Zr4ZnN3 (space group P63/mmc)
functional: r2SCAN+SOC
DOS within ~0.4 eV of EF: 0.380 states/eV per atom

YPo (space group No. 225), neutral Y-on-Po antisite, simulation box of 32 atoms
functional: PBEsol
DOS within ~0.4 eV of EF: 0.759 states/eV per atom

NiCu3 (space group I4/mmm), neutral Ni vacancy, 32-atom cell
functional: vdW-DF2
DOS within ~0.4 eV of EF: 0.498 states/eV per atom

Rh5Sc2B2Si (space group No. 127), N-for-B substitution, 1 out of 8
functional: LDA
DOS within ~0.4 eV of EF: 0.333 states/eV per atom

inverse Heusler Fe2CoSi (space group F-43m), Ni substituting for Co, 1 in 8
functional: MS0
DOS within ~0.4 eV of EF: 0.308 states/eV per atom
spin polarisation of the electronic states near the Fermi level: 72.32 %
net μ_spin per cell: 41 μ_B
highest spin moment of any atom: 2.709 μ_B

Pd4La2Sb3As (space group No. 115), neutral Pd-site vacancy (site 2 of 3), simulation box of 30 atoms
functional: PBEsol
DOS within ~0.4 eV of EF: 0.408 states/eV per atom

Ga6PdPtBa2 (space group No. 166), neutral Pt-site vacancy, simulation box of 40 atoms
functional: PBEsol
DOS within ~0.4 eV of EF: 0.360 states/eV per atom

Sc3Si2 (space group No. 127), neutral Sc-site vacancy (4-fold site), simulation box of 30 atoms
functional: BEEF-vdW
DOS within ~0.4 eV of EF: 0.899 states/eV per atom